Calculated properties

r2SCAN+rVV10 and r2SCAN predicts that rhombohedral Bi<sub>3</sub>Mg<sub>3</sub>La (R-3) has a polaron mass for electrons of 0.57 mₑ.

r²SCAN predicts that hexagonal IrSr (P6<sub>3</sub>/mmc) has an absolute value of the nuclear quadrupole coupling constant of iridium of 426 MHz and a position of the highest-frequency peak in the iridium NQR spectrum of 213 MHz.

r²SCAN gives cubic Al<sub>4</sub>Au<sub>4</sub>Ba<sub>3</sub> (I-43m) an electric field gradient V<sub>zz</sub> at Au of -23.2 ×10²¹ V/m² and an electric field gradient asymmetry η at the gold nucleus of 0.00.

r²SCAN predicts that NaCdSbS3 (C2/c) has a hole effective mass including the polaron correction of 2.4 mₑ.